{"formula": "SnGeSi2O8", "sg": "P-1", "xc": "SCAN", "electron effective mass m* [m_e]": 0.33}
{"formula": "CaMgH4", "sg": "I41md", "xc": "AM05", "remark": "doubtful", "electron effective mass m* [m_e]": 0.62}
{"formula": "orthorhombic ZnCd3Te2Se2", "sg": "Cmm2", "xc": "PBEsol", "electron effective mass m* [m_e]": 0.06}
{"formula": "orthorhombic GaTeCl", "sg": "Pnnm", "case": "nanosheet, 3 layers", "xc": "r2SCAN+D3(BJ)-ATM", "electron effective mass m* [m_e]": 0.32}
{"formula": "Rb4B4Se9S3", "sg": "P1", "xc": "LDA", "remark": "doubtful", "electron effective mass m* [m_e]": 1.38}
{"formula": "TiGe2O6", "sg": "C222", "xc": "PBE", "remark": "doubtful", "electron effective mass m* [m_e]": 1.26}
{"formula": "cubic K8SeS3", "sg": "Pm-3m", "xc": "PBEsol+D3", "electron effective mass m* [m_e]": 0.34}
{"formula": "tetragonal NaLiSrGeS4", "sg": "I-4", "xc": "LDA", "electron effective mass m* [m_e]": 0.51}